Simulation summary

Calculations on NbW2MoSi8 (Cmmm) with DFT (r2SCAN) yield a V/N of 13.7 Å³/atom.